- Ga4TeSe3 (space group Cm), window: 700 1400: r2SCAN+rVV10 scattering efficiency of the strongest Raman line between 700 and 1400 cm⁻¹ 0.0 10⁻⁹ per cm and steradian, scattering efficiency of all the Raman lines between 700 and 1400 cm⁻¹, longitudinal ones aside 0.0 10⁻⁹ per cm and steradian, highest vibration at Γ, without the longitudinal shift 302 cm⁻¹
- MgB4 (space group Pnma), window: 700 1400: LDA scattering efficiency of the strongest Raman line between 700 and 1400 cm⁻¹ 7756.3 10⁻⁹ per cm and steradian, scattering efficiency of all the Raman lines between 700 and 1400 cm⁻¹, longitudinal ones aside 23365.0 10⁻⁹ per cm and steradian, share of the strongest Raman line between 700 and 1400 cm⁻¹ in the spectrum's area 19 %, highest vibration at Γ, without the longitudinal shift 1150 cm⁻¹